Computed values

* α-Al2O3 (R-3c, No. 167), Ge–Zn defect pair (Ge_Al–Zn_Al), charge -1, spin 1/2, about C3 symmetry, nucleus: Al with 6 O at 1.85 to 2.00 Å, 3.56 Å from the atom with the most spin, mean of 3 alike: PBEsol on HSE06 geometries (remark: this charge is never the stable one; the isotropic part lacks core polarization) ²⁷Al isotropic hyperfine coupling constant 5.98 MHz, b(²⁷Al) = (A∥ − A_iso)/2 0.71 MHz
* ordered Hf0.5Zr0.5O2 (Pc, No. 7), substitutional Fe on the Hf site (Fe_Hf), overall spin moment 5 μB when the defect charge is -1, 4 μB when it is -2: DD-r2SCAN (remark: such values missed their lab check) lattice relaxation energy in charge state -1, starting from the relaxed structure of charge state -2 1.01 eV, Huang–Rhys factor in charge state -1, starting from the geometry of charge state -2 18, effective mode energy in charge state -1, one-dimensional -1/-2 configuration coordinate 49 meV, lattice relaxation energy in charge state -2, starting from the relaxed structure of charge state -1 1.01 eV, Huang–Rhys factor in charge state -2, starting from the geometry of charge state -1 19, effective mode energy in charge state -2, one-dimensional -1/-2 configuration coordinate 45 meV
* Br-substituted TiO2-terminated tetragonal SrTiO3(001), initially bare, with 5.0 O per nm² each swapped for 2 Br, reaction O(surface) + Br2(g) → 2 Br(surface) + 1/2 O2(g), in-plane supercell area: 1.21 nm2: rev-vdW-DF2//r2SCAN+rVV10 (remark: not checked against measurements; a rebuilt layer, which a real surface needn't reach) mean differential reaction energy over the range from zero to this coverage 0.26 eV
* bare Ta(110) surface, Cl atom (bonded to 3 Ta of the surface) of the adsorbed product of the step HfCl4 → HfCl3* + Cl*, adsorbed at an areal density of 0.81/nm²: RPBE ΔSCF on r2SCAN+rVV10 geometries (remark: not checked against measurements; the product may have lower forms) BE(Cl 2p3/2) + Φ(adsorbate-free surface) − BE(Cl 2p3/2, Cl bonded to Hf in HfCl4 gas) -1.63 eV
* monoclinic HfO2 (P21/c), Sn on Hf's site next to interstitial N, charge 0, spin 1/2, about C1 symmetry, nucleus: O with 1 Sn at 2.02 Å and 2 Hf at 2.02 to 2.13 Å, 2.76 Å from the atom with the most spin: r2SCAN on HSE06 geometries (remark: in a test radical the isotropic part was over 25% off the all-electron value) ¹⁷O A_iso -10.6 MHz, ¹⁷O anisotropic HFCC A_aniso (A∥ = A_iso + 2A_aniso) -4.03 MHz
* reaction Ti(CH3CH(CH3)O)* → Ti(CH3C(CH3)O)* + H* on Si/Ti-terminated C54-TiSi2(131) (axes a < b < c): rev-vdW-DF2 dTS(C-H), breaking bond 1.88 angstrom, modulus of the imaginary harmonic frequency of the transition structure on a rigid slab 596 cm⁻¹, transition-state net Bader charge of the adsorbate 0.07 e, zero-point vibrational energy correction to the forward reaction barrier -0.20 eV
* 4H-SiC(000-1) surface with every top-layer C capped by one H, after 6.1 H per nm² are exchanged for F, removal of one surface atom as SiF(g), in-plane supercell area: 0.98 nm2: HSE06//r2SCAN+rVV10 (remark: not checked against measurements; a rebuilt layer, which a real surface needn't reach; an upper bound; on the hexagonally stacked one of this polytype's two terraces) lowest removal energy found among the sites, with any ligands supplied by the surface 8.75 eV
* the reaction MoH2(EtCp)2* → MoH2(cyclo[C(CHCH3)CHCHCHCH])(EtCp)* + H* on Mo(110) precovered with 9.1 NH per nm², 1.75 nm² cell: rev-vdW-DF2 (remark: the layer has a lower arrangement that the search missed; the layer rearranges into a higher form than its reference, and a lower one may exist) dTS(C-H), breaking bond 1.54 angstrom, modulus of the imaginary harmonic frequency of the transition structure on a rigid slab 881 cm⁻¹, transition-state net Bader charge of the adsorbate -1.65 e, zero-point vibrational energy correction to the forward reaction barrier -0.14 eV
* amorphous In-Zn oxide (In:Zn = 1:1), O atom (bonded to 3 In and 1 Zn; 2.58 Å from the defect) at an O vacancy with one H 2.2 Å away (charge -1; as H on metal; the missing O was bonded to 2 In and 1 Zn; the metals nearest to the vacant site are In at 1.6 Å, In at 1.8 Å, Zn at 2.3 Å, In at 3.2 Å and In at 3.3 Å): HSE06 on r2SCAN geometries (remark: such values missed their lab check; a learned potential made the glass; the structure isn't a minimum in HSE06; it may ionize in a larger cell; metals trap two of the electrons, and in HSE06 such forms are almost never as stable as charge +1) electric quadrupole coupling constant C_Q of the O-17 nucleus -1.48 MHz
* CoCp2 adsorbed on bare MgO(100), associative (non-dissociative) adsorption at 0.71 nm⁻²: r2SCAN+rVV10 minimum non-bonding separation of adsorbate C from surface Mg 2.88 angstrom, largest change in Co-C bond length on adsorption -0.026 angstrom, largest adsorption-induced change in C-C bond length 0.012 angstrom
* diamond cubic Si (Fd-3m), Pt on Si's site next to interstitial Li, net spin 0 μB at charge +1 and 1 μB at charge 0: DD-r2SCAN (remark: the spin is unsure; such barriers missed their lab check, and real ones can be far lower) electron capture barrier from Marcus theory (initial charge state +1) 0.88 eV, Marcus barrier for hole capture in charge state 0 0.39 eV
* freestanding (101)-oriented tetragonal ZrO2 (P42/nmc) thin film with a thickness of 6 cation layers, indexed on a 3.6 × 3.6 × 5.2 Å cell, with 2 H2O taken up on each face, doped with 1 Ge for Zr per 45 Å² cell, dopants in the second cation layer: one-shot HSE06 on r2SCAN+rVV10 orbitals and geometries (remark: not checked against measurements; sensitive to the arrangement of H; the k-mesh can miss a band edge) ionisation energy I for the face near the dopant sites 7.85 eV, IE (face away from the dopants) 7.60 eV, dopant-side electron affinity 2.00 eV, electron affinity χ on the far side of the film 1.75 eV, calculated band gap Eg (counting any surface states) 5.85 eV
* Si-Si + O complex at a regular bond near the Si4O5N2/Si(001) interface, a-Si4O5N2 side of interface 2, d = 0.1 Å: TASK (remark: one site in one model; shallow levels aren't counted; the defect moves or rebonds away from this site) stable charge state throughout the Si band gap 0.00 e
* F at the (11-24)[1-100] symmetric tilt boundary in hexagonal close-packed Ru, solute coverage 1.55 atoms/nm²: DFT-PBEsol (remark: the same calculation in r2SCAN missed its lab check) strongest-binding-site segregation energy, relative to the most stable site in bulk Ru (negative if bound) -1.96 eV
* tungsten carbide (W2C) (P-31m, No. 162), Rh diffusion via vacancies, on the W sublattice, in a pair with one W vacancy: DFT-r2SCAN (remark: not checked against measurements; activation energies built on it missed their lab check) migration energy along [001] 3.06 eV, upper-bound activation energy for migration in three dimensions 3.32 eV, maximum saddle-point energy of the dopant-moving jumps, with the lowest dopant–vacancy pair as zero 1.89 eV
* amorphous indium-gallium oxide (2:1 In:Ga), O atom (neighbours Ga at 1.90 Å (which has 3 O), In at 2.19 Å (6 O), In at 2.30 Å (6 O), In at 2.34 Å (5 O); 2.59 Å from the defect) at an O vacancy holding one H (charge +1; as H on metal; the missing O was bonded to 2 In and 1 Ga; nearest metals Ga at 1.9 Å, In at 2.1 Å, In at 2.2 Å, In at 3.4 Å and In at 3.6 Å): DFT-r2SCAN (remark: not checked against measurements; a learned potential made the glass; without the cell's charged background, about 0.2 eV higher per unit of positive charge; with the core hole its sign may differ) initial-state ΔBE(O 1s) vs. the O mean in the defect-free film 0.73 eV, initial-state O 1s core-level shift (CLS) from the same atom's binding energy in the pristine structure 0.38 eV
* Mn-doped 2H-WS2 (P63/mmc) with 4.17% of W sites substituted (7.7×10²⁰ cm⁻³), bulk layered crystal, periodic array of neutral dopants, at the undoped r2SCAN+rVV10 lattice, site symmetry mm2: r2SCAN+rVV10 (remark: not checked against measurements; another form is close in energy, and other methods may prefer it) average bond length around Mn 2.322 angstrom, smallest first-neighbour distance around manganese 2.302 angstrom, maximum nearest-neighbor (NN) distance d_max of Mn 2.332 angstrom, deviation of the manganese position from the ideal site 0.11 angstrom, magnetic moment per dopant atom 1 Bohr magnetons, average nearest-neighbor distance of the replaced atom in the undoped crystal 2.409 angstrom
* amorphous In-Ga-Zn oxide (In:Ga:Zn = 5:1:6), O atom (bonded to 4 In; 3.94 Å from the defect) at an O vacancy holding one H (charge -1; as H on metal; the missing O was bonded to 2 In and 2 Zn; nearest metals Zn at 1.8 Å, In at 1.9 Å, In at 1.9 Å, Zn at 2.5 Å and Zn at 3.1 Å): DFT-r2SCAN (remark: such values missed their lab check; a learned potential made the glass; the structure isn't a minimum in HSE06; metals trap two of the electrons, and in HSE06 such forms are almost never as stable as charge +1; the sign means little, as η is near 1) electric quadrupole coupling constant C_Q of the O-17 nucleus -1.26 MHz, quadrupolar asymmetry parameter ηQ 0.98
* hydroxylated (101) face of α-cristobalite SiO2 with 4.9 OH nm⁻² present as single silanols, band of the bend of OH bonded to Si (one mode per cell) at the reacting site before the step O-HfCl(OH)2* + H2O → O-Hf(OH)3* + HCl (earlier: HfCl4 binds at O-H and loses Cl as HCl, then H2O replaces the grafted group's Cl with OH, releasing HCl (twice)), slab model with a cell area of 1.6 nm²: DFT-PBEsol (remark: not checked against measurements; rough, from few k-points) in-plane IR intensity per cell (x + y) 37 km/mol
* aqueous cleavage of the Ge-Si bond of Ge(OH)-Si at a corner of a ten-atom cage cut from silicon and capped with H, as on a (111) face, with Si elsewhere (a cluster model of SiGe) by HF, microsolvated by 3 additional H2O, c(etchant) = 1 mol/L, direct path without an adduct: ωB97M-V/SMD//B3LYP-D4 (remark: this method missed its lab check; ωB97M-V's barriers for Ge and SiGe are far above those from measured etch rates) largest free energy barrier at 25 °C measured from the reactants or any preceding minimum 152.4 kJ mol⁻¹, common logarithm of the transition-state theory (TST) rate per bond per second in 1 molar etchant at 25 °C -13.9, log_10 of the per-bond second-order Eyring rate constant (M⁻¹ s⁻¹) at 25 °C in the dilute limit -13.9
* gas-phase reaction BBr2OCH3 + CH3OH → BBr(OCH3)2 + HBr: transition-state theory with Eckart tunneling on ωB97M-V//ωB97X-D3(BJ) (remark: this method missed its lab check on rates) log10 of the high-pressure-limit rate constant (cm³ molecule⁻¹ s⁻¹) at 100 °C -15.5, log10 of the high-pressure-limit rate constant (cm³ molecule⁻¹ s⁻¹) at 200 °C -15.4, log10 of the high-pressure-limit rate constant (cm³ molecule⁻¹ s⁻¹) at 300 °C -15.3, log10 of the high-pressure-limit rate constant (cm³ molecule⁻¹ s⁻¹) at 400 °C -15.2
* RuBr2(H2O)4⁺ (aq), octahedral, S = 1/2: ωB97M-V/SMD//B3LYP-D4 with no outer waters partial charge on Ru from IAO population analysis 1.14 e, mean partial charge per bromine ligand in the intrinsic atomic orbital basis -0.48 e, IAO charge per coordinated H2O (avg.) 0.20 e, IAO charge on the most positive H 0.448 e, net spin population (α − β) on Ru 0.91
* InP(110) + 8.2 O/nm² (adsorbed on the bare surface), in-plane supercell area: 1.47 nm2: r2SCAN+rVV10 (remark: a rebuilt layer, which a real surface needn't reach) mean net Bader charge before modification, lifted surface In atoms bonded to 1 added O atoms 0.87 e, Bader charge after modification (mean), lifted surface In bonded to 1 added O 0.84 e
* gas-phase protolysis of SiH2(N(CH3)2)(NH2) with NH3 to SiH(N(CH3)2)(NH2)2 + H2: transition-state theory with Eckart tunneling on PBE0-D3(BJ)//ωB97X-D3(BJ) (remark: the same calculation in ωB97M-V missed its lab check on rates) log10 of the high-pressure-limit rate constant (cm³ molecule⁻¹ s⁻¹) at 100 °C -30.8, log10 of the high-pressure-limit rate constant (cm³ molecule⁻¹ s⁻¹) at 200 °C -27.5, log10 of the high-pressure-limit rate constant (cm³ molecule⁻¹ s⁻¹) at 300 °C -25.2, log10 of the high-pressure-limit rate constant (cm³ molecule⁻¹ s⁻¹) at 400 °C -23.6